Computed values

Calculations on the aqueous conversion of [Sn(NH3)(H2O)4]²⁺ (roughly square pyramidal, singlet) to [Sn(NH3)(H2O)3]²⁺ (seesaw, singlet) (H₂O(l) used to balance the equation) with PBE0-D3(BJ)/SMD//B3LYP-D4 with no outer waters (remark: not checked against measurements) yield a standard ΔG at 25 °C of -2.3 kJ mol⁻¹.
Calculations on the reaction WCl5(g) + 5/2 chd(g) → W(s) + 5/2 C6H6(g) + 5 HCl(g) (chd: 1,3-cyclohexadiene) with rev-vdW-DF2 (remark: this method missed its lab check, putting depositions too far uphill) yield a reaction energy without zero-point or thermal corrections of 0.23 eV, a ΔG at 200 °C with each gas at 1 bar of -2.61 eV, a ΔG at 300 °C with each gas at 1 bar of -3.10 eV and a ΔG at 400 °C with each gas at 1 bar of -3.60 eV.
With HISS, we obtain for a near-interface Si dangling bond with three Si back-bonds at HfSiO4/Si(001) (0.5 Å into the Si from interface 2, the lower (001) face of Si against HfSiO4, total charge -1, reaction: Si-H + H in a bond of the channel → bare Si + H2) (remark: one path at one site in one model; the bonds that change differ from those named; the same calculation in HSE06 missed its lab check) an E_TS − E_IS of 1.59 eV, an energy of the transition state relative to the final state of 1.15 eV and a ΔE_rxn of 0.44 eV.
With DD-r2SCAN, we obtain for a Te-on-O substitution (Te_O) in α-Al2O3 (spin state with total moment 0 μB for defect charge +6 and 1 μB for defect charge +5) (remark: it has rearranged away from the named sites; the same atoms are lower as another defect; an unsure charge correction; such barriers missed their lab check, and real ones can be far lower) a classical hole capture barrier at charge +5 from the configuration coordinate diagram of 0.12 eV and an E_b (Marcus), hole capture, q = +5 of 0.01 eV.
Calculations on Al on Hf's site next to Ta on Hf's site in HfZrO4 in Pc (polar orthorhombic phase, Hf and Zr in alternate (001) planes, charge +1, spin 1/2, about C1 symmetry, nucleus: O with 1 Al at 1.96 Å, 1 Hf at 2.05 Å and 1 Zr at 2.19 Å, 2.41 Å from the atom with the most spin) with hybrid DFT (HSE06) yield a spin-up minus spin-down p occupation in the atom's PAW sphere of 0.126 electrons.
Calculations on an extra Pt atom in amorphous MoN (relaxed from the largest voids, mean over sites) with DFT (r2SCAN) (remark: a learned potential made the glass) yield a Bader charge of Pt at the saddle point of the lowest-barrier hop of -0.36 e, a Pt Bader volume in the transition state for the lowest-barrier migration hop of 19.5 Å3, a μ(Pt) at the saddle point, lowest-barrier hop of 0 Bohr magnetons and a nearest-neighbour distance of Pt at the saddle point of the lowest-barrier hop of 2.16 angstrom.
Calculations on a Si atom (in a molecule with no bond to the surface; bonded to 3 O and C) of intact adsorbed SiPh(OMe)3 on trimethylsilylated α-cristobalite SiO2(101) (2.4 OSiMe3/nm², 2.4 OH/nm²) (0.61 nm⁻² coverage) with r2SCAN on r2SCAN+rVV10 geometries (remark: one of several forms of this termination) yield an initial-state Bader charge of Si (no core hole) of 3.10 e, a QTAIM charge of Si in the presence of the core hole, including the hole's charge of 2.98 e and an adsorbate's uptake of Bader electrons in response to core ionisation (overstates the charge transfer) of 0.06.
With LAK on r2SCAN geometries, we obtain for heavily carbon-doped GaAlAs2 (P-4m2) with 12.5% gallium-site substitution (1.4×10²¹ cm⁻³) (ordered alloy, periodically repeated neutral dopants, lattice constants fixed at the undoped r2SCAN values, no SOC) (remark: not checked against measurements; its carriers are neither clearly free nor bound) a total spin moment per impurity of 0.74 Bohr magnetons, a C magnetic moment of 0.10 Bohr magnetons and a magnetic moment on the nearest neighbors of C of 0.15 Bohr magnetons.
With r2SCAN molecular dynamics, we obtain for one impact of a neutral 25 eV Ar atom on Si(100)-(2×1), with one H on each dimer atom, after 3.4 exchanges per nm² of H for F (incident along the normal, on a line that passes 1.44 Å from F 1.5 Å above the top and 1.75 Å from Si at the top, slab at 0 K, depths below the host's highest atom, negative above it) (remark: one trajectory, not a mean) a potential energy change at 284.9 fs of 9.65 eV and a potential energy change at 325.4 fs of 9.45 eV.
With RPBE//rev-vdW-DF2, we obtain for CH2NH2_ads on platinum (111) (remark: the same calculation in rev-vdW-DF2 missed its lab check) a formation energy (gas-phase references: CH4, NH3, H2) of 0.98 eV.
Calculations on adsorbed CH2CCHCC splitting into adsorbed CH2CCH and C2 on the η2-CuAl(001) slab (Al/Cu-terminated, axes b < c < a) with RPBE//rev-vdW-DF2 (remark: not checked against measurements) yield a reaction energy for separately adsorbed reactants and products of 0.87 eV.
Calculations on NH3/θ-CuAl2(101) (Al/Cu-terminated) (lateral cell area: 1.41 nm²) with rev-vdW-DF2 yield a work function at an adsorbate density of 0.7 nm⁻² of 3.98 eV, a q_Bader per adsorbate (average, 0.7 nm⁻²) of -0.08 e, a work function at an adsorbate density of 2.8 nm⁻² of 2.77 eV, a q_Bader per adsorbate (average, 2.8 nm⁻²) of -0.13 e, a work function at an adsorbate density of 4.3 nm⁻² of 2.36 eV and a q_Bader per adsorbate (average, 4.3 nm⁻²) of -0.16 e.
Calculations on an O atom (bonded to 2 In and 2 Zn at 1.96 to 2.35 Å) in amorphous In-Zn oxide (In:Zn = 1:5) (defect-free, quenched sample 6) with r2SCAN with semicore states (remark: such values missed their lab check; a learned potential made the glass) yield a C_Q (e²qQ/h) of ¹⁷O of -2.44 MHz.
Calculations on the reaction Zn-O + CH3OH → Zn-OCH3 + H-O of one molecule with one Zn-O bond in amorphous phase of Zn2SiO4 (at one 1.94 Å bond picked for a low transition state, with the attacked Zn bonded to 4 O, and the leaving O to 1 Si and 2 Zn at angles of 91° and 164° to the bond, at the transition state) with r2SCAN+rVV10 (remark: a learned potential made the glass; other bonds change too; the attacked bond doesn't fully break) yield a QTAIM charge of the attacked Zn center of 1.39 e, a leaving O Bader charge of -1.50 e, an AIM charge on the oxygen atom from the reactant molecule of -1.20 e and a Bader charge on the transferred H atom of 0.66 e.
Calculations on the reaction Si-N + HCl → Si-Cl + H-N of one molecule with one Si-N bond in amorphous phase of Si4O5N2 (IS, molecule in place beside a typical 1.71 Å Si–N bond, Si site with 1 O and 3 N, leaving N bonded to 3 Si at 113° and 119° to the bond) with r2SCAN+rVV10 (remark: a learned potential made the glass) yield a QTAIM charge of the attacked Si center of 3.13 e, a leaving N Bader charge of -2.32 e, an AIM charge on the chlorine atom from the reactant molecule of -0.45 e and a Bader charge on the transferred H atom of 0.42 e.
Calculations on an Y-on-Hf substitution paired with a N-on-O substitution (Y_Hf–N_O) in baddeleyite-type HfO2 (charge +3, spin 1/2, on the O site with 3 Hf at a mean 2.08 Å, about C1 symmetry, nucleus: O with 1 N at 1.36 Å and 3 Hf at 2.26 to 2.36 Å, 1.36 Å from the atom with the most spin) with hybrid DFT (HSE06) yield a smallest-magnitude principal value of the ¹⁷O hyperfine tensor of 6.97 MHz, an oxygen-17 hyperfine interaction tensor eigenvalue with the middle absolute value of 9.38 MHz, a largest-magnitude principal value of the ¹⁷O hyperfine tensor of -57.5 MHz and a core-polarisation term of the isotropic ¹⁷O HFCC of 15.6 MHz.
Calculations on a Mo-on-Ti substitution (Mo_Ti) in rutile TiO2 in P42/mnm (spin state with total moment 0 μB for defect charge +2 and 1 μB for defect charge +1) with DFT (r2SCAN) (remark: depends on the cell's size; the host also self-traps holes; such energies were too low in their lab check) yield an E_em^vert (h⁺ capture, initial q = +1) of 0.78 eV.
With RPBE ΔSCF on r2SCAN+rVV10 geometries, we obtain for a C atom (in C9H24N3Zr; bonded to 2 H, N and C; C-N 1.47 Å, C-C 1.52 Å) of the adsorbed product of the step Zr(NEtMe)4 → Zr(NEtMe)3* + NEtMe* on clean (100)-oriented TiN surface (0.86 nm⁻² coverage) (remark: its lab check passed, but had no case like this; the product may have lower forms; the hole is probably overscreened in this small cell) a C 1s BE (vs. E_F, one-point calibration to experiment) of 286.77 eV.
With B3LYP-D4/C-PCM, we obtain for the fourth transition state for breaking the Si-Sn bond of SiH2(OH)-SnH3 by HF2⁻ in water, with SiH2(OH)-SnH3 as a cluster model of SiGeSn (3 further explicit waters, etchant at 1 mol/L, associative path; at this point: H transfer) a distance between the central Si and the leaving Sn of 5.341 angstrom and a magnitude of the imaginary frequency ν‡ of 565 cm^-1.
With HSE06 on r2SCAN geometries, we obtain for an O atom (bonded to 3 In and 1 Zn; 3.94 Å from the defect) at interstitial H (charge -1; as H on metal; nearest metals Zn at 1.7 Å, Zn at 1.8 Å, Zn at 2.8 Å, Zn at 3.1 Å and In at 3.5 Å) in amorphous InZnO_x (In/Zn = 1/1) (remark: such values missed their lab check; a learned potential made the glass; usually not the lowest form at this charge) a C_Q (e²qQ/h) of ¹⁷O of 2.64 MHz.
Calculations on an O atom (bonded to 3 Ga; 2.80 Å from the defect) at an O vacancy (charge +2; the missing O was bonded to 1 In and 2 Ga; nearest metals Ga at 2.2 Å, In at 2.3 Å, Ga at 2.7 Å, Ga at 2.9 Å and Ga at 3.3 Å) in amorphous InGaO_x (In/Ga = 1/5) with DFT (r2SCAN) (remark: not checked against measurements; a learned potential made the glass; without the cell's charged background, about 0.2 eV higher per unit of positive charge; with the core hole its sign may differ) yield an initial-state O 1s binding energy relative to the average for oxygen in the defect-free film of 0.85 eV and an O 1s binding energy shift in the initial-state approximation, relative to the same atom without the defect of 0.18 eV.
Calculations on a Ga atom (bonded to 4 O; 2.53 Å from the defect) at an O vacancy with one H 2.1 Å away (charge -1; as H on metal; the missing O was bonded to 2 Ga and 1 Zn; the metals nearest to the vacant site are Ga at 1.4 Å, Ga at 1.4 Å, Zn at 1.9 Å, Ga at 3.8 Å and In at 3.8 Å) in a-InGaZnO4 at a low density of 5.24 g/cm³ with DFT (r2SCAN) (remark: not checked against measurements; a learned potential made the glass; metals trap two of the electrons, and in HSE06 such forms are almost never as stable as charge +1; without the cell's charged background, about 0.2 eV higher per unit of positive charge; with the core hole its sign may differ) yield an initial-state Ga 1s binding energy relative to the average for gallium in the defect-free film of -0.05 eV and a Ga 1s binding energy shift in the initial-state approximation, relative to the same atom without the defect of -0.07 eV.
With ωB97M-V//ωB97X-D3(BJ), we obtain for the gas-phase protolysis TaH3Cp2 + PH3 → TaH2(PH2)Cp2 + H2 (remark: this method missed its lab check on activation energies) an enthalpic barrier at 298 K from infinitely separated reactants along the singlet reaction path of 174.6 kJ mol⁻¹.
Calculations on yttrium and tungsten co-doped HfO2, antipolar orthorhombic phase (Pbca), at 12.5% and 6.25% of cation sites, respectively (fully relaxed, single Hf26Y4W2O64 SQS) with r2SCAN+rVV10 (remark: not checked against measurements) yield a shortest cell edge in the pseudocubic setting of 5.025 angstrom, an intermediate pseudocubic lattice parameter of 5.077 angstrom and a longest cell edge in the pseudocubic setting of 5.244 angstrom.